DFT results

Ag₅Pt₂ [C2/m] / r2SCAN meta-GGA / density of electronic states g(E) within roughly 0.2 eV on either side of the Fermi level: 0.296 states/eV per atom
AgNi₂Ir [R3̄m] / r2SCAN-L / density of electronic states g(E) within roughly 0.2 eV on either side of the Fermi level: 1.172 states/eV per atom / average Fermi velocity: 2.765 10⁵ m/s
hexagonal close-packed iridium, +3.6% biaxial strain in the (11-20) plane, other dimensions held / r2SCAN+SOC / density of electronic states g(E) within roughly 0.2 eV on either side of the Fermi level: 1.300 states/eV per atom / average Fermi velocity: 4.519 10⁵ m/s
NiMoTi₂ [P4/mmm] / SCAN+rVV10 / density of electronic states g(E) within roughly 0.2 eV on either side of the Fermi level: 0.890 states/eV per atom
PtCaN [P4₂/mmc] / DFT (PBEsol) / density of electronic states g(E) within roughly 0.2 eV on either side of the Fermi level: 0.289 states/eV per atom / isotropic shear modulus μ (Hill approximation): 52.50 GPa / Young's modulus (Voigt–Reuss–Hill average): 137.2 GPa / c11: 362.0 GPa / c12: 98.21 GPa / c13: 49.47 GPa
V₃Ti [P4/nmm] / r2SCAN meta-GGA / density of electronic states g(E) within roughly 0.2 eV on either side of the Fermi level: 1.619 states/eV per atom
NbRhCo2 [P4/mmm] / r2SCAN meta-GGA / density of electronic states g(E) within roughly 0.2 eV on either side of the Fermi level: 0.701 states/eV per atom / average Fermi velocity: 3.502 10⁵ m/s
In₂Rh [Fm3̄m] / WC (remark: doubtful) / density of electronic states g(E) within roughly 0.2 eV on either side of the Fermi level: 0.525 states/eV per atom
MoTa₄Ti [C2/m], +1.5% uniaxial strain along [100] / WC / density of electronic states g(E) within roughly 0.2 eV on either side of the Fermi level: 1.348 states/eV per atom
AuIr₂Ti [P4/mmm] / r2SCAN+SOC / density of electronic states g(E) within roughly 0.2 eV on either side of the Fermi level: 0.671 states/eV per atom / average Fermi velocity: 3.480 10⁵ m/s
ordered Ta₀.₅Nb₀.₅C [R3m] / optB86b-vdW / density of electronic states g(E) within roughly 0.2 eV on either side of the Fermi level: 0.105 states/eV per atom
PtMo₂Ti [F4̄3m] / vdW-DF-cx / density of electronic states g(E) within roughly 0.2 eV on either side of the Fermi level: 1.449 states/eV per atom / average Fermi velocity: 2.407 10⁵ m/s
α-Sn [Fd-3m], +0.8% uniaxial strain along [001] / DFT (PBEsol) / density of electronic states g(E) within roughly 0.2 eV on either side of the Fermi level: 0.070 states/eV per atom / E_strain: 0.187 meV per atom / longitudinal stress in uniaxial tension (+) or compression (−): 0.309 GPa
LaRh2Zn3 [P6/mmm], -1% uniaxial strain along [1-100] / r2SCAN meta-GGA / density of electronic states g(E) within roughly 0.2 eV on either side of the Fermi level: 0.490 states/eV per atom / E_strain: 0.439 meV per atom / longitudinal stress in uniaxial tension (+) or compression (−): -0.758 GPa
GaAu₂BaGe [I4̄m2] / HSE06 hybrid DFT / density of electronic states g(E) within roughly 0.2 eV on either side of the Fermi level: 0.364 states/eV per atom
Ta4CN3 [Pm] / DFT (PBEsol) / density of electronic states g(E) within roughly 0.2 eV on either side of the Fermi level: 0.430 states/eV per atom / isotropic shear modulus μ (Hill approximation): 88.88 GPa / Young's modulus (Voigt–Reuss–Hill average): 243.1 GPa / Hill-averaged Poisson ratio: 0.367 / longitudinal sound velocity vl (polycrystalline): 5.537 km s⁻¹ / speed of sound (shear waves, polycrystal): 2.535 km s⁻¹
nickel digermanide [Pnnm], on the lattice of PtGe2 / DFT-LDA / density of electronic states g(E) within roughly 0.2 eV on either side of the Fermi level: 0.495 states/eV per atom
W3Ti [Ama2], on the lattice of W3Mo / optB88-vdW (remark: doubtful) / density of electronic states g(E) within roughly 0.2 eV on either side of the Fermi level: 0.923 states/eV per atom
Nb2IrPt5 [I4/mmm] / HSE12s / density of electronic states g(E) within roughly 0.2 eV on either side of the Fermi level: 0.737 states/eV per atom
SnInCu [P4₂/mmc] / WC / density of electronic states g(E) within roughly 0.2 eV on either side of the Fermi level: 0.337 states/eV per atom
laitakarite (Bi₄Se₂S), at 4.5 GPa / r2SCAN+D3(BJ) / density of electronic states g(E) within roughly 0.2 eV on either side of the Fermi level: 0.074 states/eV per atom
GaMnGe [P4/nmm] / WC / density of electronic states g(E) within roughly 0.2 eV on either side of the Fermi level: 0.521 states/eV per atom / spin polarization around the Fermi energy: 16.62 % / maximum site-projected spin moment: 2.284 μB; vs observed: ordered moment 1.66 μB (Cu2Sb type, for Mn, M(I) site)
RuTi₂ [P4/mmm] / rev-vdW-DF2 / density of electronic states g(E) within roughly 0.2 eV on either side of the Fermi level: 0.888 states/eV per atom
PtRu₄Ti [F4̄3m], on the lattice of TiCo4Pt / r2SCAN+SOC / density of electronic states g(E) within roughly 0.2 eV on either side of the Fermi level: 1.184 states/eV per atom
In₂Fe₂LaB [P4/mmm] / DFT-LDA / density of electronic states g(E) within roughly 0.2 eV on either side of the Fermi level: 0.760 states/eV per atom
ordered HfPtZn₀.₅Hg₀.₅ [C2/m] / DFT-LDA / density of electronic states g(E) within roughly 0.2 eV on either side of the Fermi level: 0.344 states/eV per atom
Ag₃AuNi₂ [P4/mmm] / WC / density of electronic states g(E) within roughly 0.2 eV on either side of the Fermi level: 1.048 states/eV per atom / spin polarization around the Fermi energy: -39.93 % / maximum site-projected spin moment: 0.216 μB
Al₂Ti [Cmmm] / r2SCAN-L / density of electronic states g(E) within roughly 0.2 eV on either side of the Fermi level: 0.426 states/eV per atom
InCo₂Zn [P4/mmm] / HSEsol / density of electronic states g(E) within roughly 0.2 eV on either side of the Fermi level: 0.284 states/eV per atom / average Fermi velocity: 7.128 10⁵ m/s / isotropic shear modulus μ (Hill approximation): 98.63 GPa / Young's modulus (Voigt–Reuss–Hill average): 249.7 GPa / Hill-averaged Poisson ratio: 0.266 / longitudinal sound velocity vl (polycrystalline): 5.631 km s⁻¹
CuLaBaO₄ [I4mm], +3% biaxial strain in the (001) plane, other dimensions held / HSE06 hybrid DFT (remark: doubtful: it relaxed to a cell whose proportions differ from the given one's by over 8%) / density of electronic states g(E) within roughly 0.2 eV on either side of the Fermi level: 0.291 states/eV per atom / E_strain: 20.43 meV per atom / mean biaxial stress (tension positive): 7.083 GPa
Zr₂Cu [C2/m], at 5 GPa / DFT-LDA / density of electronic states g(E) within roughly 0.2 eV on either side of the Fermi level: 0.979 states/eV per atom
Lu4C2SSe [P-6m2] / r2SCAN meta-GGA (remark: doubtful: the average over energy may be far from the value at the Fermi level itself, and can even change the other way) / density of electronic states g(E) within roughly 0.2 eV on either side of the Fermi level: 0.025 states/eV per atom